Simulation summary

In2SbAs (I-42m) by DFT-r2SCAN => formation energy -0.30 eV per atom
Al2AsSb (R3m) by DFT-PBE => formation energy -0.29 eV per atom
Nd6Co6As17 (I-43m) by DFT-PBE => formation energy -0.61 eV per atom
In2GaNAs2 (Imm2) by PET-OMat-S (machine-learned potential) => formation energy -0.05 eV per atom
Fe2HgN2O8 (Fddd) by PBE+U => formation energy -0.63 eV per atom
Fe2Mo (P63/mmc) by DFT-PBE (remark: doubtful: it includes the strain energy of another functional's geometry) => formation energy 0.02 eV per atom
Cd3Pb2SiCl18, sheet by PET-MAD-S 1.6+D3(BJ) (machine-learned potential) => formation energy -1.11 eV per atom
Au3InBi4 (P-3m1) by LAK (remark: doubtful: it includes the strain energy of another functional's geometry) => formation energy 0.17 eV per atom
CrMoN2 (P-3m1) by AM05 => formation energy -0.76 eV per atom
AgInSb2 (C2/m) by AM05 => formation energy 0.14 eV per atom
GeTa3C3Sn (R3m) by PET-OMAD-S (machine-learned potential) => formation energy 0.39 eV per atom
V2MnCo3Ga2 (Pn-3m) by DFT-PBE => formation energy -0.29 eV per atom
GeSiCSn (P3m1) by DFT (LDA) (remark: doubtful: it includes the strain energy of another functional's geometry) => formation energy 0.44 eV per atom
TiSiC2 (P3m1) by optB86b-vdW => formation energy -0.18 eV per atom
TiCrI6 (R3) by LAK (remark: doubtful: it includes the strain energy of another functional's geometry) => formation energy -0.95 eV per atom
Li2SrTa2Se7 (I4/mmm) by DFT-r2SCAN (remark: doubtful: it includes the strain energy of another functional's geometry) => formation energy -1.06 eV per atom